Calculated properties

* reaction TaCp(CO)2* → Ta(CO)2* + (Cp)* on N-terminated ε-TaN(10-11): harmonic transition-state theory on rev-vdW-DF2 (remark: this method missed its lab check on barriers; a much lower path may exist) common logarithm of the rate constant of the back reaction in s⁻¹ per site, at 300 °C and unit coverages 4.0
* the reaction Ir(EtCp)(chd)* + O* → Ir(EtCp)* + cyclo[CH(O)CHCH2CH2CHCH]* on Ir(100), chd: 1,3-cyclohexadiene: harmonic transition-state theory on RPBE//rev-vdW-DF2 (remark: the path may rise further; only an estimate, as no saddle converged) common logarithm of the rate constant of the back reaction in s⁻¹ per site, at 300 °C and unit coverages -28.7
* SiH2I2* → SiHI2* + H* on Co-precovered Co/Si-terminated CoSi(100) (20.5 Co/nm²), 1.17 nm² of surface per periodic cell: harmonic transition-state theory on optB88-vdW//rev-vdW-DF2 (remark: the same calculation in rev-vdW-DF2 missed its lab check on clean surfaces' barriers; an adsorbed state may be short-lived; the saddle is mainly another motion than the bond's breaking; further bonds break past the saddle) common logarithm of the rate constant of the back reaction in s⁻¹ per site, at 300 °C and unit coverages -1.5
* reaction HI* → H* + I* on Ru/Si-terminated CsCl-type RuSi(110) precovered with 5.1 I per nm², 0.97 nm² of surface per periodic cell: harmonic transition-state theory on RPBE//rev-vdW-DF2 (remark: the layer rearranges into a higher form than its reference, and a lower one may exist) common logarithm of the rate constant of the back reaction in s⁻¹ per site, at 300 °C and unit coverages 9.3
* Co(tmeda)Cl2* + Al* → Co(tmeda)Cl* + AlCl* on the Co(0001) surface, tmeda: tetramethylethylenediamine: harmonic transition-state theory on r2SCAN+rVV10//rev-vdW-DF2 (remark: the same calculation in rev-vdW-DF2 missed its lab check on barriers; a pose with a barely broken bond is lower; only an estimate, as no saddle converged) common logarithm of the rate constant of the back reaction in s⁻¹ per site, at 300 °C and unit coverages 7.1
* surface step SiH4* + Br* → SiH3* + HBr* on the Si-terminated Mo3Si(110) surface carrying 7.4 preadsorbed Br per nm², 1.35 nm² of surface per periodic cell: harmonic transition-state theory on optB88-vdW//rev-vdW-DF2 (remark: the same calculation in rev-vdW-DF2 missed its lab check on clean surfaces' barriers; the layer rearranges into a higher form than its reference, and a lower one may exist; an adsorbed state may be short-lived; the barrier may be too high, as the path starts above the reactants' lowest state; only an estimate, as no saddle converged) common logarithm of the rate constant of the back reaction in s⁻¹ per site, at 300 °C and unit coverages -14.0
* reaction RhCp(CO)2* → RhCp(CO)* + CO* on Rh(100): harmonic transition-state theory on RPBE//rev-vdW-DF2 (remark: a ligand is bound by another atom than usual; an adsorbate's ring lies on the surface, and has nearly left its metal) common logarithm of the rate constant of the back reaction in s⁻¹ per site, at 300 °C and unit coverages 8.7
* reaction Hf(CH3O)(MeCp)2(CH3)* → Hf(cyclo[C(CH2)CHCHCHCH])(CH3O)(MeCp)(CH3)* + H* on Hf/N-terminated HfN(100): harmonic transition-state theory on RPBE//rev-vdW-DF2 (remark: an adsorbate's ring lies on the surface, and has nearly left its metal) common logarithm of the rate constant of the back reaction in s⁻¹ per site, at 300 °C and unit coverages -4.8
* SiCl4* → SiCl3* + Cl* on O-precovered, Si-terminated tetragonal WSi2(112) (2.4 O/nm²), 1.24 nm² of surface per periodic cell: harmonic transition-state theory on r2SCAN+rVV10//rev-vdW-DF2 (remark: the same calculation in rev-vdW-DF2 missed its lab check on clean surfaces' barriers; the surface itself rearranges; the layer has a lower arrangement that the search missed; counts from the reactant's rearranged layer; the top may be too high, as its layer is in a higher form than the reactant's) common logarithm of the rate constant of the back reaction in s⁻¹ per site, at 300 °C and unit coverages -10.4
* dissociation of Si3H8* into SiH3SiH2SiH2* and H* on the Si-terminated NbSi2(10-12) surface precovered with 13.7 Si atoms/nm², 1.53 nm² of surface per periodic cell: harmonic transition-state theory on RPBE//rev-vdW-DF2 (remark: the layer has a lower arrangement that the search missed) common logarithm of the rate constant of the back reaction in s⁻¹ per site, at 300 °C and unit coverages -1.7, reactive sticking coefficient at 300 °C (log10) -14.4
* the reaction SiH3Cl* → SiH2Cl* + H* on Ni/Si-terminated NiSi(111) precovered with 8.6 CO per nm², 1.16 nm² cell: harmonic transition-state theory on RPBE//rev-vdW-DF2 (remark: the surface itself rearranges; the layer rearranges into a higher form than its reference, and a lower one may exist) common logarithm of the rate constant of the back reaction in s⁻¹ per site, at 300 °C and unit coverages -0.8
* the reaction TiCl* → Ti* + Cl* on Al-terminated Al3Ti(110) precovered with 5.7 Al(CH3) per nm², 1.4 nm² cell: harmonic transition-state theory on rev-vdW-DF2 (remark: this method missed its lab check on clean surfaces' barriers; the layer rearranges into a lower form than its reference; an adsorbed state may be short-lived; the layer has a lower arrangement that the search missed; the search may have missed a lower arrangement of the layer; no saddle, and the path may rise further) common logarithm of the rate constant of the back reaction in s⁻¹ per site, at 300 °C and unit coverages 6.9
* elementary step Si2Cl6* → SiCl2SiCl3* + Cl* on the Si-terminated ZrSi2(021) surface, axes c < a < b: harmonic transition-state theory on r2SCAN+rVV10//rev-vdW-DF2 (remark: the same calculation in rev-vdW-DF2 missed its lab check on barriers; DFT didn't follow the whole path) common logarithm of the rate constant of the back reaction in s⁻¹ per site, at 300 °C and unit coverages -5.1, reactive sticking coefficient at 300 °C (log10) -2.9
* reaction Zr(MeCp)* + H* → Zr* + MeCpH* on Al-terminated D023-ZrAl3(110), MeCpH: 1-methylcyclopentadiene: harmonic transition-state theory on rev-vdW-DF2 (remark: this method missed its lab check on barriers; the path's real top is probably higher; only an estimate, as no saddle converged) common logarithm of the rate constant of the back reaction in s⁻¹ per site, at 300 °C and unit coverages 7.7
* the reaction HCOOH* → CHOH* + O* on Mo(110) precovered with 2.9 (CH3)3CN per nm², 1.75 nm² cell: harmonic transition-state theory on RPBE//rev-vdW-DF2 common logarithm of the rate constant of the back reaction in s⁻¹ per site, at 300 °C and unit coverages -3.4
* decomposition of chemisorbed or physisorbed SiFI2 to surface-bound SiI2 and F on Co/Si-terminated CoSi2(110): harmonic transition-state theory on optB88-vdW//rev-vdW-DF2 (remark: the same calculation in rev-vdW-DF2 missed its lab check on barriers; an adsorbate has partly split) common logarithm of the rate constant of the back reaction in s⁻¹ per site, at 300 °C and unit coverages 7.6
* reaction SiH3Cl* → SiH2Cl* + H* on Ni-terminated δ-Ni2Si(100) (axes b < a < c) precovered with 5.7 CO per nm², 1.05 nm² of surface per periodic cell: harmonic transition-state theory on RPBE//rev-vdW-DF2 (remark: the layer rearranges into a higher form than its reference, and a lower one may exist) common logarithm of the rate constant of the back reaction in s⁻¹ per site, at 300 °C and unit coverages 13.1, log10 of the reactive sticking probability at 300 °C, assuming no blocking by the layer -0.5
* reaction O2* → 2 O* on Ru(10-15) precovered with 2.4 Me-amd per nm², 1.69 nm² cell, Me-amd: N,N'-dimethylacetamidinate: harmonic transition-state theory on RPBE//rev-vdW-DF2 common logarithm of the rate constant of the back reaction in s⁻¹ per site, at 300 °C and unit coverages -16.1
* the reaction N2H4* + Br* → NH2NH* + HBr* on Mo/N-terminated β-Mo2N(001): harmonic transition-state theory on optB88-vdW//rev-vdW-DF2 (remark: the same calculation in rev-vdW-DF2 missed its lab check on barriers; no saddle, and the path may rise further) common logarithm of the rate constant of the back reaction in s⁻¹ per site, at 300 °C and unit coverages 11.6
* surface reaction SiI3CH3(ad) → CH3(ad) + SiI3(ad) on Si-terminated MoSi2(10-11) (hexagonal phase): harmonic transition-state theory on RPBE//rev-vdW-DF2 (remark: the surface itself rearranges; an adsorbate has partly split) common logarithm of the rate constant of the back reaction in s⁻¹ per site, at 300 °C and unit coverages -3.0
* reaction Ti(CH3)2Cp2* → Ti(CH3)Cp2* + CH3* on Si/Ti-terminated Ti5Si3(0001): harmonic transition-state theory on r2SCAN+rVV10//rev-vdW-DF2 (remark: the same calculation in rev-vdW-DF2 missed its lab check on barriers; run without spin, with rev-vdW-DF2's change with spin added; the program warned about an electronic state; an adsorbate's ring lies on the surface, and has nearly left its metal) common logarithm of the rate constant of the back reaction in s⁻¹ per site, at 300 °C and unit coverages -23.2
* the reaction Si2H6* → SiH3SiH2* + H* on Si-terminated NiSi2(111) precovered with 5.2 CH2CHCH2 per nm², 1.15 nm² cell: harmonic transition-state theory on RPBE//rev-vdW-DF2 (remark: the surface itself rearranges; the layer rearranges into a higher form than its reference, and a lower one may exist; the layer has a lower arrangement that the search missed; counts from the reactant's rearranged layer; the search may have missed a lower arrangement of the layer) common logarithm of the rate constant of the back reaction in s⁻¹ per site, at 300 °C and unit coverages 1.1
* decomposition of adsorbed SiBr2I2 to adsorbed SiBr2I and adsorbed I on silicon-terminated TiSi(210) (indexed with b < c < a): harmonic transition-state theory on optB88-vdW//rev-vdW-DF2 (remark: the same calculation in rev-vdW-DF2 missed its lab check on barriers; it probably has a faster way to split; no saddle, as the path falls straight to the products; further bonds break past the saddle) common logarithm of the rate constant of the back reaction in s⁻¹ per site, at 300 °C and unit coverages 4.8, reactive sticking coefficient at 300 °C (log10) 0.0
* surface step MoOCl4* + SiI3* → MoOCl3* + SiClI3* on the silicon-terminated (110) face of Mo5Si3: harmonic transition-state theory on RPBE//rev-vdW-DF2 (remark: a bond is so stretched that an adsorbate may be little more than its pieces; a much lower path may exist; the path's real top is probably higher; only an estimate, as no saddle converged) common logarithm of the rate constant of the back reaction in s⁻¹ per site, at 300 °C and unit coverages -10.9